| Compound | Case | Theory | Mean bond distance of Sc to its bonded neighbours [Å] |
|---|---|---|---|
| polar orthorhombic (Pca21) ZrO₂ with Sc on 6.25% of the cation sites and Mo on 3.12% of the cation sites | zero external stress, random alloy modelled by one Zr₂₉Sc₂MoO₆₄ SQS | r2SCAN+rVV10 | 2.150 |